Computed values

r2SCAN run on Rh8Ge [I4/mmm, no. 139], -3% biaxial strain parallel to (110) finished: volume = 13.5 Å³/atom
PBEsol run on Nb2Mo5 [R-3m, no. 166] finished: density of states within about 0.2 eV of the Fermi level = 0.501 states/eV per atom
r2SCAN+D3(BJ) run on AgAuGa2O4 [C2, no. 5] finished: volume = 15.2 Å³/atom
PET-OMat-S (machine-learned potential) run on ordered Si0.5Sn0.5 [F-43m, no. 216], -0.75% biaxial strain parallel to (111) finished: volume = 27.7 Å³/atom
PBEsol run on Y2Mn3CoSi4 [P-4m2] finished: volume = 14.9 Å³/atom
PBEsol run on CaAuHg3 [I4mm, no. 107] finished: density of states within about 0.2 eV of the Fermi level = 0.431 states/eV per atom, elastic constant C11 = 56.62 GPa, elastic constant C12 = 59.13 GPa, elastic constant C13 = 50.69 GPa, elastic constant C33 = 96.63 GPa, elastic constant C44 = 14.04 GPa
rev-vdW-DF2 run on Hf2VS6 [R-3, no. 148], -1.5% biaxial strain parallel to (0001) finished: volume = 19.8 Å³/atom
r2SCAN+rVV10 run on Zr2CoNiSb2 [P-4m2, no. 115] finished: volume = 18.6 Å³/atom
HSE06 run on AgZn5 [P-62m] finished: computed band gap = 0.00 eV
r2SCAN run on WMoO5 [Pmma, no. 51] finished: density of states within about 0.4 eV of the Fermi level = 0.451 states/eV per atom
r2SCAN run on ordered CdSe0.75Te0.25 [Cm, no. 8], +1.2% biaxial strain parallel to (100) finished: hole mass (harmonic mean over directions) = 0.260 m_e, energy relative to the unstrained cell = 1.830 meV/atom, mean in-plane stress, positive in tension = 0.931 GPa
SCC-DFTB+LJ (tight binding) run on C34H26 [P-1, no. 2], at 0.5 GPa finished: computed smallest direct gap = 2.317 eV